Simulation summary

Formula & Case & Method & Remark & Bader charge of the Ga atom [e] & net Bader charge of all ligands [e] & Outward relaxation of the Ga atom [Å] & Bond length from the Ga atom to its nearest bonded surface atom [Å] & Nb(Ga–surface), remaining \\
\hline
GaF3(01-12) at its fivefold site & top Ga atom (originally bonded to 5 F) carrying 2 SCH3 (the surface has 2 F fewer), 2.01 nm² cell & r²SCAN+rVV10 & a state may be metastable & 1.91 & -0.59 & 0.30 & 1.91 & 4 \\
GaN(0001) with three Cl for every four top Ga atoms & top Ga atom (originally bonded to 3 N and 2 Cl) carrying 1 NMe2 (the surface has 1 Cl fewer), A = 1.05 nm² per surface cell & r²SCAN+rVV10 & the polar slab has an unscreened field & 1.66 & -0.43 & 0.10 & 1.97 & 3 \\